Simulation summary

formula; symmetry; case; method; remark; result
migration of the C atom from a deeper site toward the Sc-terminated (010) surface of ScSi; -; axes c < a < b, 1.7 C atoms/nm², from the most stable site within 2.15 Å below the surface to the most stable surface site; BEEF-vdW + harmonic transition-state theory on rescaled rev-vdW-DF2 geometries and vibrations; "not checked against measurements; a host atom moved far off its site; run without spin, though it may be magnetic"; "log10 of the rate constant in s⁻¹ (200 °C) -1.3; log10 of the rate constant in s⁻¹ (300 °C) 1.1; log10 of the rate constant in s⁻¹ (400 °C) 2.8"
monoclinic HfO2; P21/c; interstitial Rh, in its lowest form at each charge; DD-r2SCAN; not checked against measurements; "transition level above valence band (+2/+1) 2.74 eV; pressure coefficient of the transition level's height above the valence band (+2/+1) 11 meV/GPa; pressure coefficient of the transition level's depth below the conduction band (+2/+1) -3 meV/GPa"